DFT results

* LuAu₃ (No. 59): DFT (r2SCAN) nearest-neighbour Au–Au distance 2.93 Å, distance between the nearest lutetium and gold atoms 2.95 Å